rev-vdW-DF2 run on reaction Co(Me-amd)2* + H* → Co(Me-amd)* + HMe-amd* on Co(0001), HMe-amd: N,N'-dimethylacetamidine, Me-amd: N,N'-dimethylacetamidinate (remark: this method missed its lab check) finished: energy barrier measured from the isolated adsorbed reactants = 1.95 eV
rev-vdW-DF2 run on reaction H2* + Cl* → HCl* + H* on Si-terminated tetragonal WSi2(112) precovered with 8.0 Cl per nm², 1.24 nm² cell (remark: this method missed its lab check on clean surfaces' barriers; the surface itself rearranges; the layer rearranges into a lower form than its reference; the layer has a lower arrangement that the search missed; the barrier may be too high, as the path starts above the reactants' lowest state; may include a further rebuilding of the surface; DFT didn't follow the whole path) finished: energy barrier measured from the isolated adsorbed reactants = 1.42 eV
RPBE//rev-vdW-DF2 run on the reaction Ru(acac)2(CO)2* + O* → Ru(CH3C(O)CHC(CH2)O)(acac)(CO)2* + OH* on Ru(10-15), acac: acetylacetonate (remark: a lower path, on which other bonds change too, may exist; the barrier may be far too high, as the path may not begin at the reactant's lowest pose) finished: energy barrier measured from the isolated adsorbed reactants = 2.28 eV
optB88-vdW//rev-vdW-DF2 run on the reaction SiN(CH3)2* + H* → HN(CH3)2* + Si* on Si-terminated HfSi(210) (axes b < c < a) (remark: the same calculation in rev-vdW-DF2 missed its lab check) finished: energy barrier measured from the isolated adsorbed reactants = 1.62 eV
r2SCAN+rVV10//rev-vdW-DF2 run on reaction HI* + O* → OH* + I* on Co/Si-terminated CoSi2(110) (remark: the same calculation in rev-vdW-DF2 missed its lab check; a lower minimum lies just before the saddle; the top lies below the separated reactants or products) finished: energy barrier measured from the isolated adsorbed reactants = -0.15 eV
r2SCAN+rVV10//rev-vdW-DF2 run on RhCl(CO)2* + Al* -> Rh(CO)2* + AlCl* on Rh (100) (remark: the same calculation in rev-vdW-DF2 missed its lab check) finished: energy barrier measured from the isolated adsorbed reactants = 0.20 eV
optB88-vdW//rev-vdW-DF2 run on *RuCl2(CO)3 + *AlH2 → *RuCl(CO)3 + *AlH2Cl on the mixed Al/Ru-terminated RuAl(110) surface (remark: the same calculation in rev-vdW-DF2 missed its lab check) finished: energy barrier measured from the isolated adsorbed reactants = 0.76 eV
rev-vdW-DF2 run on Si3H8* + F* → SiH3SiH2SiH2* + HF* step on the (0001) surface of Ti5Si3 with mixed Si/Ti termination (remark: this method missed its lab check; the program warned about an electronic state; a much lower path may exist; only an estimate, as no saddle converged) finished: energy barrier measured from the isolated adsorbed reactants = 2.34 eV